First-principles data

Within PBEsol on HSE06 geometries, a vacancy of O next to interstitial H in theta-Al2O3 (C2/m) (charge 0, spin 1/2, on the O site with 3 Al at a mean 1.79 Å, about Cs symmetry, nucleus: Al with 1 H at 1.72 Å and 5 O at 1.85 to 2.01 Å, 3.37 Å from the atom with the most spin) (remark: this charge is never the stable one; the sign means little, as η is near 1) is found to have a ²⁷Al quadrupolar coupling constant of 4.62 MHz. Within LAK on r2SCAN geometries, an O atom (bonded to 1 In and 3 Zn; 2.75 Å from the defect) at interstitial H (charge +1; as a hydroxyl; nearest metals Zn at 2.3 Å, Zn at 2.4 Å, In at 2.7 Å, Zn at 2.9 Å and In at 2.9 Å) in amorphous In-Zn-O with In:Zn = 2:1 (remark: such values missed their lab check; a learned potential made the glass) is found to have an electric quadrupole coupling constant C_Q of the O-17 nucleus of 4.05 MHz. Within r²SCAN, Mo5Si3 (#140) (W5Si3 prototype, [110] tensile loading, all other stresses zero) (remark: this method missed its lab check; in r2SCAN an instability sets in before the peak) is found to have a tensile σ_ideal (first true-stress peak) of 28.3 GPa and an ideal strength to Young's modulus ratio of 0.074. Decohesion at a (0001) layer of tantalum atoms substituting for cobalt in Co (#194) (tantalum sheet concentration 4.78/nm², equivalent to 1 in every 4 primitive planar cells, neutral supercell, split at an interlayer distance of 1.98 Å and then relaxed, Ta on the exposed face) was studied in GGA-PBEsol, where its q_Bader(Ta) equals 0.94 e, its minimum Ta-Co distance equals 2.467 Å, its vertical position of Ta with respect to the outermost host atom (positive outward) equals 0.22 Å and its magnetic moment on the Ta atom equals 0.49 μB.